DFT results

compound & case & functional & remark & result \\
\hline
amorphous Si4O5N2 & reaction Si-O + H2O → Si-OH + H-O of one molecule with one Si-O bond, at one 1.64 Å bond picked for a low transition state, with the attacked Si bonded to 3 O and 1 N, and the leaving O to 2 Si at an angle of 94° to the bond, with the molecule beside it, before it reacts & r2SCAN+rVV10 & a learned potential made the glass & leaving-group distance d(Si–O_lg) at the attacked Si 1.65 Å; r(Si_attacked–O_molecule) 3.20 Å; distance between the attacking molecule's oxygen and the transferring hydrogen 0.97 Å; O···H distance (leaving atom to transferred atom) 2.05 Å \\
bond-switch-generated a-SiO$_2$ of normal density & reaction Si-O + NH3 → Si-NH2 + H-O of one molecule with one Si-O bond, at one 1.62 Å bond picked as typical, with the attacked Si bonded to 4 O, and the leaving O to 2 Si at an angle of 157° to the bond, with the molecule beside it, before it reacts & r2SCAN+rVV10 & the glass is a bond-switching model & leaving-group distance d(Si–O_lg) at the attacked Si 1.62 Å; r(Si_attacked–N_molecule) 3.56 Å; distance between the attacking molecule's nitrogen and the transferring hydrogen 1.02 Å; O···H distance (leaving atom to transferred atom) 3.31 Å \\
porous organosilica glass (SiCOH) with Me/Si = 2/3 (simulation cell: Si$_{27}$C$_{18}$O$_{45}$H$_{54}$) & reaction Si-O + NH3 → Si-NH2 + H-O of one molecule with one Si-O bond, at one 1.64 Å bond picked for a low transition state, with the attacked Si bonded to 3 O and 1 C, and the leaving O to 2 Si at an angle of 131° to the bond, with the molecule beside it, before it reacts & r2SCAN+rVV10 & the glass is a bond-switching model & leaving-group distance d(Si–O_lg) at the attacked Si 1.64 Å; r(Si_attacked–N_molecule) 3.52 Å; distance between the attacking molecule's nitrogen and the transferring hydrogen 1.02 Å; O···H distance (leaving atom to transferred atom) 4.31 Å \\
Si$_2$N$_2$O in the amorphous state & reaction Si-O + H2 → Si-H + H-O of one molecule with one Si-O bond, at one 1.68 Å bond picked for a low product, with the attacked Si bonded to 3 O and 1 N, and the leaving O to 2 Si at an angle of 89° to the bond, with the molecule beside it, before it reacts & r2SCAN+rVV10 & a learned potential made the glass & leaving-group distance d(Si–O_lg) at the attacked Si 1.68 Å; internuclear distance r between the target silicon and the molecule's hydrogen atom that attacks it 2.59 Å; d(H_attacking–H_transferred) 0.74 Å; O···H distance (leaving atom to transferred atom) 2.67 Å \\